Simulation summary

[r2SCAN meta-GGA] WMo₂C₂O₂ (R3̄m, no. 166): rigidity modulus = 67 GPa, E = 168 GPa
[HSE06 hybrid DFT] Mg₃SnO₂(PO₄)₂ (P2₁/c, no. 14): calculated energy band gap = 5.6 eV